Computed values

[r2SCAN with semicore states] a-InZnO (In:Zn = 1:3), Zn atom (bonded to 5 O at 2.04 to 2.12 Å), pristine, quenched model 7 (remark: such values missed their lab check; a learned potential made the glass): ⁶⁷Zn quadrupolar coupling constant C_Q = 12.5 MHz
[LAK on r2SCAN geometries] a-GaZnO (Ga:Zn = 1:5), Zn atom (bonded to 4 O at 1.88 to 2.27 Å), pristine, quenched model 5 (remark: such values missed their lab check; a learned potential made the glass): ⁶⁷Zn quadrupolar coupling constant C_Q = 27.0 MHz
[HSE06 on r2SCAN geometries] In-Ga-Zn oxide (amorphous, 2:1:3 metal atomic ratio), Zn atom (with a share of the trapped electrons; neighbours O at 1.95 and 2.04 Å; H at 1.74 Å; nearest metal In at 2.57 Å; 1.15 Å from the defect) at an O vacancy holding one H (charge -1; as H on metal; the missing O was bonded to 1 In and 2 Zn; nearest metals Zn at 1.2 Å, In at 1.8 Å, Zn at 2.0 Å, Zn at 3.2 Å and Zn at 3.3 Å) (remark: such values missed their lab check; a learned potential made the glass; it may ionize in a larger cell; metals trap two of the electrons, and in HSE06 such forms are almost never as stable as charge +1): ⁶⁷Zn quadrupolar coupling constant C_Q = -18.1 MHz, asymmetry ηQ of the quadrupole coupling tensor = 0.26
[LAK on r2SCAN geometries] a-GaZnO (Ga:Zn = 1:2), Zn atom (bonded to 4 O at 1.94 to 2.02 Å), pristine, quenched model 6 (remark: such values missed their lab check; a learned potential made the glass): ⁶⁷Zn quadrupolar coupling constant C_Q = 29.0 MHz
[r²SCAN] a-GaZnO (Ga:Zn = 1:1), Zn atom (bonded to 4 O; 3.51 Å from the defect) at interstitial H (charge -1; as H on metal; nearest metals Zn at 1.7 Å, Zn at 1.7 Å, Ga at 3.1 Å, Ga at 3.2 Å and Ga at 3.4 Å) (remark: such values missed their lab check; a learned potential made the glass; usually not the lowest form at this charge): ⁶⁷Zn quadrupolar coupling constant C_Q = 23.4 MHz, asymmetry ηQ of the quadrupole coupling tensor = 0.73
[r²SCAN] a-InZnO (In:Zn = 1:2), Zn atom (bonded to 4 O; 3.18 Å from the defect) at interstitial H (charge -1; as H on metal; nearest metals Zn at 1.6 Å, In at 1.8 Å, Zn at 2.4 Å, Zn at 2.9 Å and Zn at 3.1 Å) (remark: such values missed their lab check; a learned potential made the glass; usually not the lowest form at this charge): ⁶⁷Zn quadrupolar coupling constant C_Q = 23.7 MHz, asymmetry ηQ of the quadrupole coupling tensor = 0.52
[HSE06 on r2SCAN geometries] amorphous In-Zn oxide (In:Zn = 1:1), Zn atom (bonded to 4 O; 2.76 Å from the defect) at interstitial H (charge -1; as H on metal; nearest metals Zn at 1.7 Å, Zn at 1.8 Å, Zn at 2.8 Å, Zn at 3.1 Å and In at 3.5 Å) (remark: such values missed their lab check; a learned potential made the glass; usually not the lowest form at this charge): ⁶⁷Zn quadrupolar coupling constant C_Q = -22.5 MHz
[LAK on r2SCAN geometries] a-InZnO (In:Zn = 1:5), Zn atom (bonded to 4 O; 2.82 Å from the defect) at an O vacancy holding one H (charge +1; as H on metal; the missing O was bonded to 1 In and 3 Zn; nearest metals Zn at 2.1 Å, Zn at 2.2 Å, Zn at 2.4 Å, In at 2.4 Å and Zn at 3.1 Å) (remark: such values missed their lab check; a learned potential made the glass; the sign means little, as η is near 1): ⁶⁷Zn quadrupolar coupling constant C_Q = 17.5 MHz
[LAK on r2SCAN geometries] amorphous In-Ga-Zn oxide (In:Ga:Zn = 1:3:6), Zn atom (neighbours O at 2.01, 2.01 and 2.02 Å; H at 1.75 Å; nearest metal Ga at 2.86 Å; 1.75 Å from the defect) at an O vacancy holding two H (charge 0; as two H on metals; the missing O was bonded to 1 Ga and 3 Zn; nearest metals Ga at 1.6 Å, Zn at 2.1 Å, Zn at 2.2 Å, Zn at 2.7 Å and Zn at 3.4 Å) (remark: such values missed their lab check; a learned potential made the glass): ⁶⁷Zn quadrupolar coupling constant C_Q = 45.8 MHz, asymmetry ηQ of the quadrupole coupling tensor = 0.13
[HSE06 on r2SCAN geometries] a-InZnO (In:Zn = 2:1), Zn atom (bonded to 4 O; 3.54 Å from the defect) at an O vacancy (charge 0; the missing O was bonded to 1 In and 2 Zn; nearest metals Zn at 1.7 Å, In at 1.8 Å, Zn at 2.4 Å, In at 3.5 Å and In at 3.5 Å) (remark: such values missed their lab check; a learned potential made the glass; includes a lasting rearrangement of the glass): ⁶⁷Zn quadrupolar coupling constant C_Q = 17.1 MHz